{"compound": "tetragonal Ca4BiTe2Br", "space_group": "I4/mmm, No. 139", "method": "DFT-PBEsol", "formation energy from the elements [eV per atom]": -1.52}
{"compound": "triclinic Sc-Ni-Zn compound ScNi2Zn10", "space_group": "P-1, No. 2", "method": "DFT-r2SCAN", "lattice parameter along the a axis [angstrom]": 4.958, "b lattice parameter [angstrom]": 6.531, "cell parameter along the c axis [angstrom]": 6.572}